## monoclinic Ag2Ta3 (C2/m), (001)-oriented surface
r2SCAN results
WF: 4.00 eV

## MoTeSe (P-3m1)
r2SCAN+D4 results
calculated density: 7.20 g/cm3
decomposition energy (negative if stable): 29 meV atom⁻¹

## monoclinic FeO6Si2V (P21/c)
r2SCAN+U results
mean atomic volume: 11.0 Å³ per atom

## hexagonal Mo3Nb4O14Rb4 (P-6)
G0W0 with spin-orbit coupling results
computed band gap Eg: 1.96 eV

## CsY2CuSe4 (Cmcm)
r2SCAN+rVV10 results
incompressibility: 52 GPa

## Li3InO3 (P1)
r2SCAN+rVV10 results
calculated density: 4.47 g/cm3
decomposition energy (negative if stable): 5 meV atom⁻¹
atomization energy per atom: 4.29 eV/atom
experimental value: Li3InO3 (P-3c1): density = 4.4 g/cm³ (single crystal, X-ray density, X-ray diffraction)

## triclinic AuLu12O28Ta3 (P-1)
r2SCANh results
ΔHf: -3.42 eV/atom

## tetragonal Si9Sn (I-4)
r2SCAN results
incompressibility: 89 GPa

## orthorhombic In4MgN4O (Pmn21)
r2SCAN+rVV10 results
computed band gap Eg: 0.14 eV

## NaLiCa2Lu2Si2O8F4 (I41/acd)
r2SCAN+U ΔSCF results
Ce³⁺ Stokes shift: 0.31 eV

## tetragonal Ca4Mg2O4Ru (I4/mmm)
r2SCAN+rVV10 results
calculated density: 3.90 g/cm3
decomposition energy (negative if stable): 81 meV atom⁻¹
atomization energy per atom: 5.11 eV/atom
total density of states (TDOS) at EF: 0.23 per eV per atom

## rhombohedral Ba4CaO5 (R-3m)
r2SCAN+rVV10 results
incompressibility: 84 GPa